When trigonal TiS2 (space group P-3m1) (under biaxial strain of +1.5% in the (0001) plane, other dimensions fixed) is calculated with LDA (remark: doubtful), the DOS near EF (about ±0.2 eV) is 0.185 states/eV per atom.
We ran r2SCAN on LaBiAl2O6 (space group P4/nbm) and found that its E_form is -2.98 eV/atom.
When cubic KTaO3 is calculated with PET-OMat-S (machine-learned potential), the θD^el is 589.9 K. In the lab, it shows a Debye temperature of 594 K (cubic perovskite, from elastic constants).
When orthorhombic tridymite (SiO2) (space group C2221) (under biaxial strain of +2% in the (001) plane, other dimensions fixed) is calculated with PBEsol, the average nearest-neighbor distance is 1.615 Å, the shortest O–neighbor distance in the first coordination shell is 1.610 Å and the longest O–neighbour distance in the first coordination sphere is 1.621 Å.
We ran PBE on wurtzite SiGe (space group P63mc) and found that its ρ_calc is 3.788 g/cm3, its average nearest-neighbor distance is 2.425 Å, its a-axis lattice constant is 3.953 Å, its lattice constant c is 6.527 Å and its d_min(Si–any atom) is 2.425 Å.
We ran HSE06@PBE on trigonal GaAlAs2 (space group P3m1) (under biaxial strain of +3.6% in the (0001) plane, other dimensions fixed) and found that its calculated Eg is 1.19 eV.
When orthorhombic PbSe (space group Cmcm) (under uniaxial strain of +2.4% in the [100] direction) is calculated with rev-vdW-DF2, the longest Pb–neighbour distance in the first coordination sphere is 3.109 Å and the average transverse strain is -0.650 %.
We ran PBE on monoclinic InGa3O6 (space group Cm) (+3% biaxial strain parallel to (010)) and found that its electron effective mass m* is 0.19 m₀.